Computed values

Q: What does HSE06 hybrid DFT give for an iridium dopant on a germanium site (Ir_Ge) in rutile germanium dioxide (charge 0, spin 1/2, about D2h symmetry, nucleus: Ge with 6 O at 1.86 to 1.92 Å, 2.92 Å from the atom with the most spin, mean of 2 alike) (remark: the isotropic part lacks core polarization)?
A: The principal ⁷³Ge hyperfine value (smallest in size) is 2.19 MHz, the principal ⁷³Ge hyperfine value (middle in size) is 2.38 MHz and the principal ⁷³Ge hyperfine value (largest in size) is 2.43 MHz.